According to full matrix elements in PBEsol, on HSE06's bands, cubic perovskite barium lithium hydride (carriers: holes) has a hole mobility calculated with full matrix elements of 510 cm² V⁻¹ s⁻¹.
At the an independent-particle absorption spectrum (r2SCAN+rVV10, shifted to HSE06's gap) level, CsAsO2 (Cc) (gap: HSE06, wavelength: 589, thickness: 500) shows a theoretical absorption onset offset E_onset − Eg of 0.09 eV, a difference in optical absorption threshold between polarizations of 0.31 eV, an absorption coefficient at 589 nm of 0.00 per μm, a photovoltaic efficiency limit for an absorber thickness of 500 nm of 0.0 %, an optical constant n at 589 nm of 1.85 and a 589 nm birefringence of 0.074.
According to r2SCAN+rVV10, at 0 K, by one route, Ag2GeS3 (Cmc2_1, No. 36) has a spontaneous polarization of 51.2 μC/cm2.
At the LDA level, Y2CuAl3 (P3m1, No. 156) shows a cell volume per atom of 19 A^3/atom.
At the optB86b-vdW level, Tl3In2F7 (P1) shows a mass density of 6.86 g/cm³ and an energy above the lowest-energy combination of other phases of 36 meV/atom.
According to r2SCAN+rVV10, KAc5Te6S6 (Pmm2, No. 25) has a net spin moment of 0.0 Bohr magnetons per atom.
According to r2SCAN+rVV10, NaGeBO4 (R3c, No. 161) has a theoretical electronic band gap of 3.9 eV.
At the r²SCAN level, Na5Ca5Au2O4 (R-3m, No. 166) shows a net spin moment of 0.0 Bohr magnetons per atom.